First-principles data

Within PBEsol on rescaled r2SCAN geometries, decohesion at a (111) layer of arsenic atoms substituting for silicon in cobalt disilicide (space group Fm-3m, cubic) (fluorite-type structure, 2.05 As per nm² (1 per 4 primitive surface cells), charge-neutral cell, cleaved between atomic planes 1.53 Å apart, Si-terminated on both sides) (remark: not checked against measurements) is found to have a relaxed ΔW_sep per As atom (bulk-to-surface E_seg, negative if embrittling) of -1.31 eV, a relative shift of the relaxed separation work from the pure-crystal value of -12.5 % and a relaxed cleavage energy (sum over both faces) of 2.99 J m-2.